crystal, case, theory, remark, result
amorphous In-Ga-Zn oxide (In:Ga:Zn = 2:3:1), "O atom (bonded to 2 In and 2 Ga; to 1 In and 2 Ga without the defect; 3.68 Å from the defect) at an O vacancy (charge +2; the missing O was bonded to 2 Ga and 1 Zn; nearest metals Ga at 2.0 Å, Zn at 2.1 Å, Zn at 2.7 Å, Ga at 3.2 Å and Ga at 3.2 Å)", r²SCAN, "not checked against measurements; a learned potential made the glass; includes a lasting rearrangement of the glass; without the cell's charged background, about 0.2 eV higher per unit of positive charge; with the core hole its sign may differ", initial-state O 1s binding-energy shift (relative to its element's mean in the defect-free film) 0.53 eV; initial-state O 1s binding-energy shift (relative to the same atom without the defect) 0.47 eV
"In-Ga-Zn oxide (amorphous, 10:1:1 metal atomic ratio)", "O atom (bonded to 4 In; 3.59 Å from the defect) at interstitial H (charge +1; as a hydroxyl; nearest metals In at 2.5 Å, In at 2.6 Å, In at 2.6 Å, In at 2.7 Å and In at 3.2 Å)", r²SCAN, "not checked against measurements; a learned potential made the glass; without the cell's charged background, about 0.2 eV higher per unit of positive charge; with the core hole its sign may differ", initial-state O 1s binding-energy shift (relative to its element's mean in the defect-free film) 0.47 eV; initial-state O 1s binding-energy shift (relative to the same atom without the defect) 0.03 eV
non-crystalline Ga-Zn oxide of metal composition Ga:Zn = 1:1, "O atom (bonded to 3 Ga; 3.87 Å from the defect) at interstitial H (charge -1; as a hydroxyl; nearest metals Zn at 2.5 Å, Ga at 2.5 Å, Zn at 2.5 Å, Ga at 2.6 Å and Ga at 3.0 Å)", r²SCAN, "not checked against measurements; a learned potential made the glass; metals trap two of the electrons; includes a lasting rearrangement of the glass; without the cell's charged background, about 0.2 eV higher per unit of positive charge; with the core hole its sign may differ", initial-state O 1s binding-energy shift (relative to its element's mean in the defect-free film) 0.11 eV; initial-state O 1s binding-energy shift (relative to the same atom without the defect) -0.30 eV
"In-Ga-Zn oxide (amorphous, 1:1:2 metal atomic ratio)", "O atom (bonded to 2 In, 1 Ga and 1 Zn; 3.97 Å from the defect) at interstitial H (charge +1; as a hydroxyl; nearest metals Zn at 2.3 Å, Zn at 2.4 Å, Ga at 2.8 Å, Zn at 3.1 Å and Ga at 3.2 Å)", r²SCAN, "not checked against measurements; a learned potential made the glass; without the cell's charged background, about 0.2 eV higher per unit of positive charge; with the core hole its sign may differ", initial-state O 1s binding-energy shift (relative to its element's mean in the defect-free film) 0.94 eV; initial-state O 1s binding-energy shift (relative to the same atom without the defect) 0.06 eV
amorphous In-Ga oxide (In:Ga = 1:5), "O atom (bonded to 3 Ga; 2.79 Å from the defect) at an O vacancy (charge +2; the missing O was bonded to 4 Ga; nearest metals Ga at 2.2 Å, Ga at 2.3 Å, Ga at 3.1 Å, Ga at 3.1 Å and Ga at 3.1 Å)", r²SCAN, "not checked against measurements; a learned potential made the glass; includes a lasting rearrangement of the glass; without the cell's charged background, about 0.2 eV higher per unit of positive charge; with the core hole its sign may differ", initial-state O 1s binding-energy shift (relative to its element's mean in the defect-free film) 0.46 eV; initial-state O 1s binding-energy shift (relative to the same atom without the defect) 0.60 eV
non-crystalline In-Ga oxide of metal composition In:Ga = 1:1, "O atom (bonded to 3 In and 1 Ga; 3.49 Å from the defect) at interstitial H (charge -1; as a hydroxyl; nearest metals Ga at 2.3 Å, Ga at 2.6 Å, In at 2.6 Å, Ga at 2.6 Å and In at 2.7 Å)", r²SCAN, "not checked against measurements; a learned potential made the glass; metals trap two of the electrons, and in HSE06 such forms are almost never as stable as charge +1; includes a lasting rearrangement of the glass; without the cell's charged background, about 0.2 eV higher per unit of positive charge; with the core hole its sign may differ", initial-state O 1s binding-energy shift (relative to its element's mean in the defect-free film) -0.20 eV; initial-state O 1s binding-energy shift (relative to the same atom without the defect) 0.34 eV
non-crystalline Ga-Zn oxide of metal composition Ga:Zn = 1:5, "O atom (bonded to 4 Zn; 4.00 Å from the defect) at interstitial H (charge +1; as a hydroxyl; nearest metals Zn at 2.4 Å, Ga at 2.5 Å, Zn at 2.6 Å, Zn at 2.6 Å and Zn at 2.8 Å)", r²SCAN, "not checked against measurements; a learned potential made the glass; includes a lasting rearrangement of the glass; without the cell's charged background, about 0.2 eV higher per unit of positive charge; with the core hole its sign may differ", initial-state O 1s binding-energy shift (relative to its element's mean in the defect-free film) 0.34 eV; initial-state O 1s binding-energy shift (relative to the same atom without the defect) 0.06 eV
non-crystalline In-Zn oxide of metal composition In:Zn = 1:3, "O atom (neighbours In at 2.11 Å (which has 5 O), In at 2.12 Å (6 O), In at 2.13 Å (3 O); 2.67 Å from the defect) at an O vacancy holding one H (charge -1; as H on metal; the missing O was bonded to 2 In and 2 Zn; nearest metals Zn at 2.1 Å, In at 2.2 Å, In at 2.3 Å, Zn at 2.8 Å and Zn at 3.0 Å)", r²SCAN, "not checked against measurements; a learned potential made the glass; it may ionize in a larger cell; metals trap two of the electrons, and in HSE06 such forms are almost never as stable as charge +1; without the cell's charged background, about 0.2 eV higher per unit of positive charge; with the core hole its sign may differ", initial-state O 1s binding-energy shift (relative to its element's mean in the defect-free film) -0.14 eV; initial-state O 1s binding-energy shift (relative to the same atom without the defect) -0.49 eV
"In-Ga-Zn oxide (amorphous, 1:2:1 metal atomic ratio)", "O atom (bonded to 1 In and 3 Zn; 3.48 Å from the defect) at an O vacancy (charge +2; the missing O was bonded to 1 In, 1 Ga and 1 Zn; nearest metals Zn at 2.5 Å, In at 2.8 Å, Ga at 2.9 Å, Ga at 3.2 Å and Zn at 3.3 Å)", r²SCAN, "not checked against measurements; a learned potential made the glass; without the cell's charged background, about 0.2 eV higher per unit of positive charge; with the core hole its sign may differ", initial-state O 1s binding-energy shift (relative to its element's mean in the defect-free film) 0.93 eV; initial-state O 1s binding-energy shift (relative to the same atom without the defect) 0.32 eV
amorphous Ga2O3, "O atom (bonded to 3 Ga; 3.61 Å from the defect) at an O vacancy holding one H (charge -1; as H on metal; the missing O was bonded to 3 Ga; nearest metals Ga at 1.6 Å, Ga at 1.9 Å, Ga at 2.1 Å, Ga at 3.2 Å and Ga at 3.4 Å)", r²SCAN, "not checked against measurements; a learned potential made the glass; metals trap two of the electrons; without the cell's charged background, about 0.2 eV higher per unit of positive charge; with the core hole its sign may differ", initial-state O 1s binding-energy shift (relative to its element's mean in the defect-free film) -0.09 eV; initial-state O 1s binding-energy shift (relative to the same atom without the defect) -0.02 eV
non-crystalline In-Ga oxide of metal composition In:Ga = 1:2, "O atom (bonded to 2 In and 1 Ga; 2.82 Å from the defect) at interstitial H (charge -1; as H on metal; nearest metals Ga at 1.8 Å, In at 2.1 Å, In at 2.4 Å, In at 3.3 Å and Ga at 3.5 Å)", r²SCAN, "not checked against measurements; a learned potential made the glass; usually not the lowest form at this charge; includes a lasting rearrangement of the glass; without the cell's charged background, about 0.2 eV higher per unit of positive charge; with the core hole its sign may differ", initial-state O 1s binding-energy shift (relative to its element's mean in the defect-free film) -0.24 eV; initial-state O 1s binding-energy shift (relative to the same atom without the defect) 0.38 eV
non-crystalline In-Zn oxide of metal composition In:Zn = 1:2, "O atom (bonded to 4 Zn; 3.31 Å from the defect) at interstitial H (charge -1; as H on metal; nearest metals Zn at 1.7 Å, Zn at 1.7 Å, Zn at 2.6 Å, Zn at 2.7 Å and Zn at 2.9 Å)", r²SCAN, "not checked against measurements; a learned potential made the glass; usually not the lowest form at this charge; includes a lasting rearrangement of the glass; without the cell's charged background, about 0.2 eV higher per unit of positive charge; with the core hole its sign may differ", initial-state O 1s binding-energy shift (relative to its element's mean in the defect-free film) 0.21 eV; initial-state O 1s binding-energy shift (relative to the same atom without the defect) 0.09 eV
non-crystalline Ga-Zn oxide of metal composition Ga:Zn = 2:1, "O atom (bonded to 2 Ga and 1 Zn; 2.45 Å from the defect) at an O vacancy with one H 3.0 Å away (charge -1; as H on metal; the missing O was bonded to 2 Ga and 2 Zn; the metals nearest to the vacant site are Ga at 1.1 Å, Ga at 1.7 Å, Zn at 2.5 Å, Ga at 3.2 Å and Zn at 3.4 Å)", r²SCAN, "not checked against measurements; a learned potential made the glass; metals trap two of the electrons; includes a lasting rearrangement of the glass; without the cell's charged background, about 0.2 eV higher per unit of positive charge; with the core hole its sign may differ", initial-state O 1s binding-energy shift (relative to its element's mean in the defect-free film) -0.12 eV; initial-state O 1s binding-energy shift (relative to the same atom without the defect) -0.28 eV
amorphous In-Zn oxide (In:Zn = 5:1), "O atom (bonded to 2 In and 2 Zn; 3.82 Å from the defect) at two interstitial H from a split H2 (charge 0; as one H on metal and a hydroxyl; the metals nearest to either H are In at 1.8 Å, Zn at 2.3 Å, In at 2.6 Å, In at 2.8 Å and In at 3.2 Å)", r²SCAN, not checked against measurements; a learned potential made the glass; with the core hole its sign may differ, initial-state O 1s binding-energy shift (relative to its element's mean in the defect-free film) 0.04 eV; initial-state O 1s binding-energy shift (relative to the same atom without the defect) -0.07 eV
"In-Ga-Zn oxide (amorphous, 5:1:6 metal atomic ratio)", "O atom (bonded to 2 In, 1 Ga and 1 Zn; 3.25 Å from the defect) at an O vacancy (charge 0; the missing O was bonded to 1 In and 3 Zn; nearest metals In at 1.8 Å, Zn at 1.9 Å, Zn at 2.1 Å, Zn at 2.7 Å and Zn at 3.7 Å)", r²SCAN, not checked against measurements; a learned potential made the glass; with the core hole its sign may differ, initial-state O 1s binding-energy shift (relative to its element's mean in the defect-free film) 0.59 eV; initial-state O 1s binding-energy shift (relative to the same atom without the defect) 0.08 eV
a-InGaZnO4 at a low density of 5.24 g/cm³, "O atom (bonded to 3 Ga; 3.04 Å from the defect) at an O vacancy with one H 3.9 Å away (charge -1; as H on metal; the missing O was bonded to 2 In and 1 Ga; the metals nearest to the vacant site are In at 1.6 Å, In at 2.0 Å, In at 2.9 Å, In at 3.5 Å and Ga at 3.5 Å)", r²SCAN, "not checked against measurements; a learned potential made the glass; metals trap two of the electrons, and in HSE06 such forms are almost never as stable as charge +1; without the cell's charged background, about 0.2 eV higher per unit of positive charge; with the core hole its sign may differ", initial-state O 1s binding-energy shift (relative to its element's mean in the defect-free film) 0.77 eV; initial-state O 1s binding-energy shift (relative to the same atom without the defect) 0.14 eV
amorphous In-Ga-Zn oxide (In:Ga:Zn = 3:1:1), "O atom (neighbours Ga at 1.83 Å (which has 4 O), In at 2.09 Å (6 O), In at 2.27 Å (6 O); 2.55 Å from the defect) at an O vacancy with one H 2.1 Å away (charge -1; as H on metal; the missing O was bonded to 1 In and 3 Zn; the metals nearest to the vacant site are Zn at 1.6 Å, Zn at 1.9 Å, In at 2.0 Å, Zn at 2.7 Å and Zn at 3.3 Å)", r²SCAN, "not checked against measurements; a learned potential made the glass; it may ionize in a larger cell; metals trap two of the electrons, and in HSE06 such forms are almost never as stable as charge +1; without the cell's charged background, about 0.2 eV higher per unit of positive charge; with the core hole its sign may differ", initial-state O 1s binding-energy shift (relative to its element's mean in the defect-free film) -0.24 eV; initial-state O 1s binding-energy shift (relative to the same atom without the defect) -0.46 eV
non-crystalline In-Zn oxide of metal composition In:Zn = 1:1, "O atom (bonded to 3 In and 1 Zn; 2.62 Å from the defect) at interstitial H (charge -1; as H on metal; nearest metals Zn at 1.6 Å, In at 1.9 Å, Zn at 2.2 Å, In at 3.2 Å and In at 3.2 Å)", r²SCAN, "not checked against measurements; a learned potential made the glass; usually not the lowest form at this charge; without the cell's charged background, about 0.2 eV higher per unit of positive charge; with the core hole its sign may differ", initial-state O 1s binding-energy shift (relative to its element's mean in the defect-free film) -0.03 eV; initial-state O 1s binding-energy shift (relative to the same atom without the defect) -0.34 eV
"In-Ga-Zn oxide (amorphous, 3:2:1 metal atomic ratio)", "O atom (bonded to 3 In and 1 Zn; 3.47 Å from the defect) at an O vacancy (charge +2; the missing O was bonded to 1 In and 2 Ga; nearest metals In at 1.9 Å, Ga at 2.2 Å, Ga at 2.7 Å, Ga at 3.4 Å and Ga at 3.5 Å)", r²SCAN, "not checked against measurements; a learned potential made the glass; includes a lasting rearrangement of the glass; without the cell's charged background, about 0.2 eV higher per unit of positive charge; with the core hole its sign may differ", initial-state O 1s binding-energy shift (relative to its element's mean in the defect-free film) 0.28 eV; initial-state O 1s binding-energy shift (relative to the same atom without the defect) -0.13 eV
non-crystalline In-Ga oxide of metal composition In:Ga = 2:1, "O atom (bonded to 2 In and 1 Ga; 3.21 Å from the defect) at an O vacancy (charge 0; the missing O was bonded to 4 In; nearest metals In at 1.8 Å, In at 2.1 Å, In at 2.3 Å, In at 2.7 Å and Ga at 3.7 Å)", r²SCAN, not checked against measurements; a learned potential made the glass; with the core hole its sign may differ, initial-state O 1s binding-energy shift (relative to its element's mean in the defect-free film) -0.10 eV; initial-state O 1s binding-energy shift (relative to the same atom without the defect) 0.03 eV
"In-Ga-Zn oxide (amorphous, 1:3:6 metal atomic ratio)", "O atom (bonded to 1 Ga and 3 Zn; 2.80 Å from the defect) at an O vacancy holding one H (charge -1; as H on metal; the missing O was bonded to 1 Ga and 2 Zn; nearest metals Ga at 1.8 Å, Zn at 1.9 Å, Zn at 2.5 Å, Ga at 2.9 Å and Zn at 3.4 Å)", r²SCAN, "not checked against measurements; a learned potential made the glass; it may ionize in a larger cell; metals trap two of the electrons, and in HSE06 such forms are almost never as stable as charge +1; without the cell's charged background, about 0.2 eV higher per unit of positive charge; with the core hole its sign may differ", initial-state O 1s binding-energy shift (relative to its element's mean in the defect-free film) -0.14 eV; initial-state O 1s binding-energy shift (relative to the same atom without the defect) 0.14 eV
"In-Ga-Zn oxide (amorphous, 1:4:1 metal atomic ratio)", "O atom (bonded to 1 In, 1 Ga and 1 Zn; 2.82 Å from the defect) at an O vacancy holding one H (charge +1; as H on metal; the missing O was bonded to 3 Ga; nearest metals Ga at 1.8 Å, Ga at 2.0 Å, Ga at 2.5 Å, Ga at 3.4 Å and In at 3.6 Å)", r²SCAN, "not checked against measurements; a learned potential made the glass; without the cell's charged background, about 0.2 eV higher per unit of positive charge; with the core hole its sign may differ", initial-state O 1s binding-energy shift (relative to its element's mean in the defect-free film) -0.21 eV; initial-state O 1s binding-energy shift (relative to the same atom without the defect) 0.32 eV
non-crystalline Ga-Zn oxide of metal composition Ga:Zn = 1:2, "O atom (bonded to 4 Zn; to 5 Zn without the defect; 3.67 Å from the defect) at interstitial H (charge +1; as a hydroxyl; nearest metals Zn at 2.5 Å, Zn at 2.5 Å, Zn at 2.5 Å, Zn at 2.8 Å and Zn at 2.8 Å)", r²SCAN, "not checked against measurements; a learned potential made the glass; without the cell's charged background, about 0.2 eV higher per unit of positive charge; with the core hole its sign may differ", initial-state O 1s binding-energy shift (relative to its element's mean in the defect-free film) 0.07 eV; initial-state O 1s binding-energy shift (relative to the same atom without the defect) -0.19 eV
"In-Ga-Zn oxide (amorphous, 2:1:2 metal atomic ratio)", "O atom (bonded to 1 In and 3 Zn; 2.53 Å from the defect) at interstitial H (charge -1; as a hydroxyl; nearest metals Zn at 2.4 Å, In at 2.5 Å, Zn at 2.7 Å, In at 2.9 Å and In at 3.0 Å)", r²SCAN, "not checked against measurements; a learned potential made the glass; it may ionize in a larger cell; metals trap two of the electrons, and in HSE06 such forms are almost never as stable as charge +1; without the cell's charged background, about 0.2 eV higher per unit of positive charge; with the core hole its sign may differ", initial-state O 1s binding-energy shift (relative to its element's mean in the defect-free film) 0.15 eV; initial-state O 1s binding-energy shift (relative to the same atom without the defect) -0.03 eV
non-crystalline In-Ga oxide of metal composition In:Ga = 3:1, "O atom (bonded to 4 In; 2.85 Å from the defect) at an O vacancy holding one H (charge +1; as H on metal; the missing O was bonded to 3 In and 1 Ga; nearest metals In at 2.0 Å, In at 2.4 Å, Ga at 2.5 Å, In at 2.6 Å and In at 2.8 Å)", r²SCAN, "not checked against measurements; a learned potential made the glass; includes a lasting rearrangement of the glass; without the cell's charged background, about 0.2 eV higher per unit of positive charge; with the core hole its sign may differ", initial-state O 1s binding-energy shift (relative to its element's mean in the defect-free film) -0.08 eV; initial-state O 1s binding-energy shift (relative to the same atom without the defect) 0.24 eV
amorphous In-Ga-Zn oxide (In:Ga:Zn = 2:1:3), "O atom (bonded to 1 In, 1 Ga and 1 Zn; to 2 In, 1 Ga and 1 Zn without the defect; 2.83 Å from the defect) at an O vacancy (charge +2; the missing O was bonded to 1 Ga and 3 Zn; nearest metals Zn at 2.3 Å, Zn at 2.4 Å, Zn at 2.6 Å, Ga at 3.0 Å and Zn at 3.4 Å)", r²SCAN, "not checked against measurements; a learned potential made the glass; without the cell's charged background, about 0.2 eV higher per unit of positive charge; with the core hole its sign may differ", initial-state O 1s binding-energy shift (relative to its element's mean in the defect-free film) 0.08 eV; initial-state O 1s binding-energy shift (relative to the same atom without the defect) 0.12 eV
non-crystalline In-Zn oxide of metal composition In:Zn = 2:1, "O atom (neighbours In at 2.06 Å (which has 5 O), In at 2.09 Å (6 O), In at 2.15 Å (6 O)), melt-quench model no. 7, without defects", r²SCAN, not checked against measurements; a learned potential made the glass, initial-state O 1s binding-energy shift (relative to its element's mean in the defect-free film) -0.17 eV
amorphous Ga-Zn oxide (Ga:Zn = 5:1), "O atom (bonded to 3 Ga; 2.87 Å from the defect) at an O vacancy (charge +2; the missing O was bonded to 2 Ga and 1 Zn; nearest metals Zn at 2.1 Å, Ga at 2.4 Å, Ga at 2.6 Å, Ga at 2.9 Å and Ga at 3.2 Å)", r²SCAN, "not checked against measurements; a learned potential made the glass; without the cell's charged background, about 0.2 eV higher per unit of positive charge; with the core hole its sign may differ", initial-state O 1s binding-energy shift (relative to its element's mean in the defect-free film) 0.41 eV; initial-state O 1s binding-energy shift (relative to the same atom without the defect) -0.05 eV
non-crystalline In-Zn oxide of metal composition In:Zn = 1:5, "O atom (bonded to 1 In and 3 Zn; 3.01 Å from the defect) at interstitial H (charge +1; as a hydroxyl; nearest metals Zn at 2.2 Å, Zn at 2.4 Å, Zn at 2.6 Å, Zn at 2.7 Å and In at 2.8 Å)", r²SCAN, "not checked against measurements; a learned potential made the glass; without the cell's charged background, about 0.2 eV higher per unit of positive charge; with the core hole its sign may differ", initial-state O 1s binding-energy shift (relative to its element's mean in the defect-free film) -0.08 eV; initial-state O 1s binding-energy shift (relative to the same atom without the defect) 0.00 eV
non-crystalline In2O3, "O atom (bonded to 4 In; 2.70 Å from the defect) at an O vacancy with one H 2.6 Å away (charge -1; as H on metal; the missing O was bonded to 4 In; the metals nearest to the vacant site are In at 1.8 Å, In at 2.1 Å, In at 2.3 Å, In at 3.0 Å and In at 3.9 Å)", r²SCAN, "not checked against measurements; a learned potential made the glass; it may ionize in a larger cell; metals trap two of the electrons, and in HSE06 such forms are almost never as stable as charge +1; without the cell's charged background, about 0.2 eV higher per unit of positive charge; with the core hole its sign may differ", initial-state O 1s binding-energy shift (relative to its element's mean in the defect-free film) 0.39 eV; initial-state O 1s binding-energy shift (relative to the same atom without the defect) -0.11 eV
amorphous In-Ga-Zn oxide (In:Ga:Zn = 5:1:3), "O atom (bonded to 2 In and 2 Zn; 3.61 Å from the defect) at interstitial H (charge -1; as a hydroxyl; nearest metals Zn at 2.3 Å, Zn at 2.4 Å, In at 2.5 Å, Zn at 2.7 Å and Ga at 2.8 Å)", r²SCAN, "not checked against measurements; a learned potential made the glass; the structure isn't a minimum in HSE06; it may ionize in a larger cell; metals trap two of the electrons, and in HSE06 such forms are almost never as stable as charge +1; includes a lasting rearrangement of the glass; without the cell's charged background, about 0.2 eV higher per unit of positive charge; with the core hole its sign may differ", initial-state O 1s binding-energy shift (relative to its element's mean in the defect-free film) -0.24 eV; initial-state O 1s binding-energy shift (relative to the same atom without the defect) -0.15 eV